First-principles data

According to HSE06 on r2SCAN geometries, an O atom (bonded to 2 In and 1 Ga; 3.49 Å from the defect) at an O vacancy (charge +2; the missing O was bonded to 2 In and 1 Zn; nearest metals In at 2.3 Å, Zn at 2.6 Å, Zn at 2.8 Å, In at 2.9 Å and Zn at 3.2 Å) in amorphous In-Ga-Zn oxide (In:Ga:Zn = 2:1:2) (remark: such values missed their lab check; a learned potential made the glass) has a nuclear quadrupole coupling constant C_Q of ¹⁷O of 5.77 MHz.
At the LAK on r2SCAN geometries level, an O atom (bonded to 2 In and 2 Zn; 2.47 Å from the defect) at an O vacancy with one H 2.6 Å away (charge -1; as H on metal; the missing O was bonded to 1 In, 1 Ga and 2 Zn; the metals nearest to the vacant site are Ga at 1.6 Å, In at 1.7 Å, Zn at 2.2 Å, Zn at 2.3 Å and Zn at 3.6 Å) in amorphous phase of In-Ga-Zn-O with 2:1:1 cation stoichiometry (remark: such values missed their lab check; a learned potential made the glass; metals trap two of the electrons, and in HSE06 such forms are almost never as stable as charge +1) shows a nuclear quadrupole coupling constant C_Q of ¹⁷O of 1.67 MHz.
At the LAK on r2SCAN geometries level, an O atom (bonded to 2 In and 1 Ga; 3.11 Å from the defect) at an O vacancy (charge +2; the missing O was bonded to 2 In, 1 Ga and 1 Zn; nearest metals Zn at 2.2 Å, Ga at 2.3 Å, In at 2.5 Å, In at 2.5 Å and Ga at 3.2 Å) in amorphous phase of In-Ga-Zn-O with 4:1:1 cation stoichiometry (remark: such values missed their lab check; a learned potential made the glass; includes a lasting rearrangement of the glass) shows a nuclear quadrupole coupling constant C_Q of ¹⁷O of 5.06 MHz.
According to HSE06 on r2SCAN geometries, an O atom (bonded to 2 Ga and 1 Zn; 2.04 Å from the defect) at an O vacancy (charge +2; the missing O was bonded to 2 Ga and 2 Zn; nearest metals Ga at 1.9 Å, Zn at 2.2 Å, Zn at 2.3 Å, Ga at 3.3 Å and Zn at 3.6 Å) in amorphous Ga-Zn-O with Ga:Zn = 1:1 (remark: such values missed their lab check; a learned potential made the glass; includes a lasting rearrangement of the glass) has a nuclear quadrupole coupling constant C_Q of ¹⁷O of 6.34 MHz.
According to LAK on r2SCAN geometries, an O atom (bonded to 3 In and 1 Zn; 2.67 Å from the defect) at an O vacancy with one H 2.0 Å away (charge -1; as H on metal; the missing O was bonded to 1 In and 3 Zn; the metals nearest to the vacant site are In at 1.6 Å, Zn at 1.9 Å, Zn at 2.1 Å, Zn at 2.6 Å and Zn at 3.3 Å) in amorphous In-Zn-O with In:Zn = 1:1 (remark: such values missed their lab check; a learned potential made the glass; it may ionize in a larger cell; metals trap two of the electrons, and in HSE06 such forms are almost never as stable as charge +1) has a nuclear quadrupole coupling constant C_Q of ¹⁷O of -2.72 MHz.
According to r2SCAN with semicore states, an O atom (bonded to 3 Ga at 1.85 to 1.93 Å) in amorphous In-Ga-O with In:Ga = 1:2 (pristine, quenched model 5) (remark: such values missed their lab check; a learned potential made the glass) has a nuclear quadrupole coupling constant C_Q of ¹⁷O of 4.21 MHz.
At the LAK on r2SCAN geometries level, an O atom (bonded to 3 Ga; 3.43 Å from the defect) at interstitial H (charge -1; as a hydroxyl; nearest metals Ga at 2.4 Å, Ga at 2.4 Å, Ga at 2.9 Å, Ga at 3.3 Å and Ga at 3.4 Å) in Ga2O3 (amorphous) (remark: such values missed their lab check; a learned potential made the glass; metals trap two of the electrons; includes a lasting rearrangement of the glass) shows a nuclear quadrupole coupling constant C_Q of ¹⁷O of 5.15 MHz.
According to LAK on r2SCAN geometries, an O atom (bonded to 4 In; 2.83 Å from the defect) at interstitial H (charge +1; as a hydroxyl; nearest metals In at 2.7 Å, In at 2.7 Å, In at 2.9 Å, Zn at 3.1 Å and In at 3.1 Å) in amorphous In-Ga-Zn oxide (In:Ga:Zn = 10:1:1) (remark: such values missed their lab check; a learned potential made the glass) has a nuclear quadrupole coupling constant C_Q of ¹⁷O of -1.51 MHz.
According to DFT-r2SCAN, an O atom (bonded to 2 In and 2 Ga; 3.83 Å from the defect) at an O vacancy holding one H (charge -1; as H on metal; the missing O was bonded to 1 In and 2 Ga; nearest metals In at 1.7 Å, Ga at 1.9 Å, Ga at 2.4 Å, In at 3.2 Å and Ga at 3.4 Å) in amorphous In-Ga-O with In:Ga = 2:1 (remark: such values missed their lab check; a learned potential made the glass; it may ionize in a larger cell; metals trap two of the electrons, and in HSE06 such forms are almost never as stable as charge +1) has a nuclear quadrupole coupling constant C_Q of ¹⁷O of 0.95 MHz and a ηQ of 0.68.
At the LAK on r2SCAN geometries level, an O atom (bonded to 3 Ga at 1.85 to 1.96 Å) in amorphous Ga-Zn-O with Ga:Zn = 2:1 (pristine, quenched model 6) (remark: such values missed their lab check; a learned potential made the glass) shows a nuclear quadrupole coupling constant C_Q of ¹⁷O of 4.08 MHz.
At the DFT-r2SCAN level, an O atom (bonded to 3 Ga; 2.72 Å from the defect) at an O vacancy holding two H (charge +2; as one H on metal and a hydroxyl; the missing O was bonded to 2 Ga and 1 Zn; nearest metals Ga at 1.9 Å, Ga at 2.2 Å, Zn at 2.6 Å, Ga at 3.0 Å and Ga at 3.6 Å) in amorphous phase of In-Ga-Zn-O with 1:4:1 cation stoichiometry (remark: such values missed their lab check; a learned potential made the glass) shows a nuclear quadrupole coupling constant C_Q of ¹⁷O of 5.94 MHz and a ηQ of 0.23.
According to HSE06 on r2SCAN geometries, an O atom (bonded to 1 In, 1 Ga and 1 Zn; 1.75 Å from the defect) at interstitial H (charge -1; as a hydroxyl; nearest metals Zn at 2.5 Å, Ga at 2.7 Å, In at 2.7 Å, Zn at 2.7 Å and In at 2.9 Å) in amorphous phase of In-Ga-Zn-O with 3:1:1 cation stoichiometry (remark: such values missed their lab check; a learned potential made the glass; it may ionize in a larger cell; metals trap two of the electrons, and in HSE06 such forms are almost never as stable as charge +1) has a nuclear quadrupole coupling constant C_Q of ¹⁷O of 3.94 MHz.